DFT results

formula & space group & theory & C$_{33}$ [GPa] & C$_{44}$ [GPa] & ν (Hill average) & longitudinal sound velocity v$_l$ (polycrystalline) [km/s] & transverse wave speed c$_T$ in a polycrystalline solid [km/s] & Debye temperature from elastic constants [K] \\
\hline
Al$_4$AuCuSc$_6$ & I4/mmm & DFT-HSE06 & 114.5 & 80.64 & 0.261 & 5.748 & 3.270 & 405.3 \\